wurtzite SiGe [P63mc]
functional: RPA@r2SCAN
formation enthalpy: 0.02 eV per atom

K2NaAsBr2Cl4 [I4/mmm]
functional: DFT-PBEsol
formation enthalpy: -1.40 eV per atom

BaSrAgBi [F-43m]
functional: SCAN
remark: doubtful: it includes the strain energy of another functional's geometry
formation enthalpy: -0.72 eV per atom

Al₂SrBa₂AsP₃ [Cm]
functional: DFT-PBEsol
formation enthalpy: -0.98 eV per atom

Sn₂Cs₂Br₅I [Amm2]
functional: DFT-PBEsol
formation enthalpy: -1.32 eV per atom

MgTi2Rh3 [P4/mmm]
functional: rSCAN
remark: doubtful: it includes the strain energy of another functional's geometry
formation enthalpy: -0.82 eV per atom

Hf-Ag-Zn compound HfAgZn [P6̄m2]
functional: DFT-PBEsol
formation enthalpy: -0.14 eV per atom

lithium silver sulfide (LiAgS) [F4̄3m]
functional: PET-OMAD-S (machine-learned potential)
formation enthalpy: -0.68 eV per atom

titanium aluminum oxide (Ti₆Al₂O) [P3̄m1]
functional: DFT-r2SCAN
formation enthalpy: -0.93 eV per atom

lead mercury selenide (PbHgSe₂) [P3m1]
functional: r2SCAN+D3(BJ)
remark: doubtful: it includes the strain energy of another functional's geometry
formation enthalpy: -0.33 eV per atom

Sr-Mg-Bi compound SrMg₂Bi₂ [P3̄m1]
functional: DFT-HSE06
formation enthalpy: -0.73 eV per atom

Pb4ZnS3Se2 [I4mm]
functional: DFT-r2SCAN
formation enthalpy: -0.62 eV per atom